Simulation summary

MACE-MPA-0 (machine-learned potential) predicts that Y<sub>6</sub>PdPtAg<sub>4</sub> [I4/mmm] has an atomic volume of 23.4 Å^3/atom.
r2SCAN gives a neutral Se-on-Cu antisite (site 2 of 3) in Cu6MnWSe8 [P-4m2] (32-atom cell) a net magnetic moment of the simulation cell (spin only) of 7 Bohr magnetons and a max. atomic spin moment m<sub>s</sub> of 3.854 Bohr magnetons.
r2SCAN+D3(BJ)-ATM predicts that Hf2S2SeTe [P1] has a density of electronic states g(E) within roughly 0.4 eV on either side of the Fermi level of 0.139 states/eV per atom.
SOGGA11 gives the point defect Br<sub>Cl</sub> (site 2 of 2) in Na<sub>2</sub>CaPbCl<sub>6</sub> [R3] (1 in 18) (remark: doubtful: it includes the strain energy of another functional's geometry) a substitution energy of 0.39 eV.